First-principles data

HSE06 predicts that cubic Ni2AlO4 in Fd-3m, no. 227 has a theoretical E_gap of 0.00 eV.
r2SCAN predicts that YZr2Zn in Immm has a theoretical E_gap of 0.00 eV.
HSE06 predicts that monoclinic BaPdScTe3 in P2_1/m, no. 11 has a theoretical E_gap of 0.00 eV.
HSE06 gives orthorhombic Ca7RhN6 in Ibam, no. 72 a theoretical E_gap of 1.29 eV.
HSE06 predicts that triclinic Zr2Te4O11Cl2 in P-1, no. 2 has a theoretical E_gap of 4.19 eV.
HSE06 predicts that tetragonal Ca2Pd3ZnAs4 in P-4m2, no. 115 has a theoretical E_gap of 0.00 eV.
HSE06 gives rhombohedral MgMnS2 in R3m, no. 160 a theoretical E_gap of 3.62 eV.
HSE06 gives monoclinic MnTi2O5 in C2/c, no. 15 a theoretical E_gap of 2.46 eV.
HSE06 predicts that monoclinic ditellurium bromide (Te2Br) in Cm, no. 8 has a theoretical E_gap of 1.06 eV. Experimentally, Te2Br (phase not stated) has an optical gap of 0.6 eV (powder, diffuse reflectance).
r2SCAN gives MnZnB in Cmcm a theoretical E_gap of 0.00 eV.
HSE06 gives monoclinic EuGd2BeO5 in P2_1/c, no. 14 a theoretical E_gap of 2.68 eV.
r2SCAN+rVV10 predicts that monoclinic Rb2KPaSe4 in P2/m, no. 10 has a theoretical E_gap of 1.38 eV.
HSE06 gives HgCdGeO4 in Cmcm a theoretical E_gap of 2.30 eV.
HSE06 predicts that Ba2AgO3 in Immm has a theoretical E_gap of 1.25 eV.
HSE06 predicts that monoclinic C8H4B2S6 in P2_1/c, no. 14 has a theoretical E_gap of 3.04 eV.
HSE06 gives Ra3In2O5Br2 in I4/mmm a theoretical E_gap of 2.38 eV.